Calculated properties

Compound  Symmetry  Case  Method  Remark  Result  experiment
A15 Nb3Os  Pm-3n  -  DFT-r2SCAN  -  magnetic moment 0.00 μB per atom  -
Li2PdGe  F-43m  -  DFT-r2SCAN  -  line resistivity at 8 nm linewidth and 300 K (square cross-section, r2SCAN) 20.9 micro-ohm cm  -
Na12BeTe3F8  I-43m  -  DFT-r2SCAN  -  percentage of the positive CTE contribution offset by negative-Grüneisen modes at 300 K (r2SCAN) 0.0 %; Eα² at 300 K (Young's modulus E, mean linear CTE α from r2SCAN) 54.6 J/(m³ K²)  -
lithium cobalt rhodium sulfide Li2CoRhS4  P2/m  -  DFT-r2SCAN  -  magnetic moment 0.00 μB per atom  -
KZn4AsTe3  P63mc  -  DFT-r2SCAN  -  ΔHf -0.48 eV/atom  -
La2MgGeO6  R-3  -  DFT-HSE06  -  calculated band-gap energy 6.11 eV  -
Rb-K-Zn-Sn compound Rb2K5ZnSn  P-6m2  -  DFT-r2SCAN  -  intrinsic resistivity at 300 K 8.2 micro-ohm cm  -
yttrium oxytelluride  I4/mmm  -  DFT-r2SCAN  -  ΔHf -3.26 eV/atom  -
Ge4Te3I2  Cm  -  r2SCAN+rVV10  -  electron density-of-states effective mass 1.13 mₑ; electron effective mass in the lightest direction 0.23 mₑ; heaviest principal electron mass 5.15 mₑ; CB to CB+1 separation ΔE at the CBM k-point 0.09 eV; density of states effective mass of holes mdh 0.51 mₑ; hole effective mass in the lightest direction 0.13 mₑ  -
RhSiP3  P21  -  DFT-r2SCAN  -  magnetic moment 0.00 μB per atom  -
Mo-Al compound MoAl11  P-31m  -  PBEsol, at 300 K with vibrations  -  PBEsol volume at 300 K including vibrational effects 16.04 Å^3/atom  -
Ba-Pb compound BaPb  Cmcm  -  anisotropic Eliashberg theory in PBEsol  -  anisotropic Eliashberg Tc 0.0 K  -
gudmundite (FeSbS)  -  -  DFT-r2SCAN  -  calculated density 7.06 g/cc; E_compound − E_competing phases 114 meV atom⁻¹; cohesive energy per atom 3.64 eV/atom  density 6.91 g/cm³ (gudmundite, calculated from measured X-ray cell, X-ray diffraction)
GePS  C2  -  r2SCAN+rVV10  -  average electron effective mass 0.90 mₑ  -
rhodium vanadate  Cc  -  DFT-r2SCAN  -  calculated density 5.84 g/cc; cohesive energy per atom 5.42 eV/atom  -
Hf2BrCl  R3m  temperature: 300, doping: 20  a relaxation time of 10 fs in PBE with spin-orbit coupling  -  maximum n-type power factor at 300 K (τ = 10 fs) 15.9 μW/(cm K²)  -
rubidium metatitanate  Cmcm  gap: HSE06, wavelength: 589, thickness: 500  DFT-r2SCAN  -  calculated EP at the smallest direct gap 0.53 eV  -
PbGa2GeS6  P1  -  DFT-r2SCAN  -  optical dielectric constant 6.10  -
Y-Pd-Ga compound YPdGa2  Cmcm  -  DFT-PBEsol  -  resistivity anisotropy ρ_max/ρ_min 1.10; ρph(300 K) along the most conductive axis 22.93 micro-ohm cm; resistivity of a square wire of width 8 nm at 300 K 38.7 micro-ohm cm; Drude scattering time τ at 300 K 11.1 fs; Drude plasma frequency ωp from PBEsol 4.26 eV; electron-phonon resistivity at 77 K in the Ziman approximation 4.31 micro-ohm cm  -
W2O3Cl4  C2/m  -  r2SCAN+D4  -  atomic volume 20.2 Å^3/atom  -
calcium thiocyanate  C2/c  -  DFT-HSE06  -  optical dielectric constant 3.34; frequency of the lowest Γ-point optical mode 77 cm-1; max. Gamma-point phonon frequency (incl. LO/TO splitting) 2173 cm-1  -
ZrPtP  P-6m2  -  DFT-PBEsol  -  calculated band-gap energy 0.00 eV  -
radium bismuth actinium oxide Ra2BiAcO6  Fm-3m  -  r2SCAN+rVV10  -  calculated density 8.97 g/cc; E_compound − E_competing phases 16 meV atom⁻¹; cohesive energy per atom 5.25 eV/atom  -
Ba3Zr2O7  I4/mmm  -  DFT-r2SCAN  -  static dielectric constant 38.1  -
hafnium trisulfide  P21/m  -  r2SCAN+D3  -  magnetic moment 0.00 μB per atom  -
hexagonal gallium nitride  -  temperature: 300, carriers: holes, doping: 18  DFT-r2SCAN  -  longitudinal elastic constant cl (input to AMSET) 349 GPa  -
Pb2InTaO6  R3  -  DFT-HSE06  -  calculated minimum direct band gap 4.05 eV; calculated density 9.62 g/cc; E_compound − E_competing phases 45 meV atom⁻¹  -
Hg3SO4  P2/c  -  r2SCAN+rVV10  -  atomic volume 18.4 Å^3/atom  -
cesium zirconium iodide  Fm-3m  -  r2SCAN+rVV10  -  ΔHf -1.47 eV/atom  -
Cs2TlPo6  I4/mmm  -  r2SCAN+rVV10  -  integrated solar absorptance A_sol of an optically flat surface 33 %; quasi-static Q_LSPR (−ε1/ε2) at 633 nm 5.14; optical reflectance for 633 nm light 70 %; visible light transmittance of a film 10 nm thick 83 %; polarization-dependent reflectance difference (633 nm) 73 points  -
Ca7Mg5Te4O24  R3  -  DFT-r2SCAN  without LO-TO splitting  highest-frequency Γ mode without LO–TO splitting 781 cm-1  -
MoO3·H2O  Cc  -  r2SCAN+D4  -  atomic volume 10.3 Å^3/atom  -